## e + IrH(CO)$_{3}$ → CO + IrH(CO)$_{2}$+ + 2e (dissociative ionization, gas phase)
CCSD(T)//ωB97X-D3(BJ) results
remark: not checked against measurements
thermodynamic threshold (T = 0 K): 10.07 eV

## aniline adsorbed on amorphous SiO2 with 4.1 Si-CH3 per nm², coverage 0.69 per nm², intact
r²SCAN+rVV10 results
remark: not checked against measurements; one small patch, and a learned potential made the glass
E$_{ads}$ (negative for stable adsorption): -0.83 eV